Computed values

* Ga6AlN7 (R3m): mBEEF (remark: doubtful: it includes the strain energy of another functional's geometry) formation energy -0.74 eV per atom
* BaSrSi (F-43m), (110) surface, 13.6 Å film: MACE-MPA-0+D3(BJ) (machine-learned potential) specific surface energy 0.62 J m⁻²
* Lu2VBiO8 (I-4): BLYP+U (remark: doubtful) directionally averaged hole effective mass (harmonic mean) 2.862 mₑ
* Sr2Pd2CuGe3 (Pm): r2SCAN computed band gap 0.00 eV